Calculated properties

Compound & Space group & Method & Result \\
\hline
AuLaLi2 & Pmmn & Eliashberg theory (on r2SCAN's linear response, with PBEsol's spin-orbit correction) & product of λ and the phonons' mean square energy in r2SCAN, with any correction for spin-orbit coupling 118 meV²; logarithmic mean energy of the phonons that couple in r2SCAN, with any correction for spin-orbit coupling 8.5 meV \\
Y3SbSe2 & Immm & Eliashberg theory (on r2SCAN's linear response, with PBEsol's spin-orbit correction) & product of λ and the phonons' mean square energy in r2SCAN, with any correction for spin-orbit coupling 100 meV²; logarithmic mean energy of the phonons that couple in r2SCAN, with any correction for spin-orbit coupling 12.8 meV \\
Ir3WTi4 & I4/mmm & Eliashberg theory (on r2SCAN's linear response, with PBEsol's spin-orbit correction) & product of λ and the phonons' mean square energy in r2SCAN, with any correction for spin-orbit coupling 173 meV²; logarithmic mean energy of the phonons that couple 13.7 meV \\
delta′-dititanium nitride & - & r2SCAN & product of λ and the phonons' mean square energy in r2SCAN, with any correction for spin-orbit coupling 457 meV²; logarithmic mean energy of the phonons that couple 26.5 meV \\